AuPt₄ (Immm, orthorhombic) was studied in r²SCAN, where its states at the Fermi level per eV per atom of its element (Pt 5d) equals 1.69 and its states at the Fermi level per eV per atom of its element (Au 5d) equals 0.35.

Within r²SCAN, MgPt₆Sb (Fm-3m, cubic) is found to have a states at the Fermi level per eV per atom of its element (Pt 5d) of 0.70, a states at the Fermi level per eV per atom of its element (Sb 5s) of 0.016 and a states at the Fermi level per eV per atom of its element (Sb 5p) of 0.15.

Within r²SCAN, BaCuIn6 (P4/mmm) is found to have a states at the Fermi level per eV per atom of its element (Ba 5d) of 0.31, a states at the Fermi level per eV per atom of its element (Cu 3d) of 0.049, a states at the Fermi level per eV per atom of its element (In 5s) of 0.050 and a states at the Fermi level per eV per atom of its element (In 5p) of 0.20.

Within r²SCAN, Th7Pb (Fm-3m) is found to have a states at the Fermi level per eV per atom of its element (Th 6d) of 0.99, a states at the Fermi level per eV per atom of its element (Th 5f) of 0.43, a states at the Fermi level per eV per atom of its element (Pb 6s) of 0.018 and a states at the Fermi level per eV per atom of its element (Pb 6p) of 0.26.

Al₂YZr₂ (P4/mbm, tetragonal) was studied in r²SCAN, where its states at the Fermi level per eV per atom of its element (Y 4d) equals 0.93, its states at the Fermi level per eV per atom of its element (Zr 4d) equals 1.19 and its states at the Fermi level per eV per atom of its element (Al 3p) equals 0.21.

Y3Cu4As4O2 (I4/mmm) was studied in r²SCAN, where its states at the Fermi level per eV per atom of its element (Y 4d) equals 0.11, its states at the Fermi level per eV per atom of its element (Cu 3d) equals 0.15, its states at the Fermi level per eV per atom of its element (As 4s) equals 0.015, its states at the Fermi level per eV per atom of its element (As 4p) equals 0.44 and its states at the Fermi level per eV per atom of its element (O 2p) equals 0.026.

Within r²SCAN, B₄BaRh₄ (P4₂/n, tetragonal) is found to have a states at the Fermi level per eV per atom of its element (Ba 5d) of 0.37, a states at the Fermi level per eV per atom of its element (Rh 4d) of 0.68 and a states at the Fermi level per eV per atom of its element (B 2p) of 0.28.

Within r2SCAN+rVV10, AuBi₄Pt₂ (Fd-3m, cubic) is found to have a states at the Fermi level per eV per atom of its element (Pt 5d) of 0.14, a states at the Fermi level per eV per atom of its element (Au 5d) of 0.087, a states at the Fermi level per eV per atom of its element (Bi 6s) of 0.018 and a states at the Fermi level per eV per atom of its element (Bi 6p) of 0.51.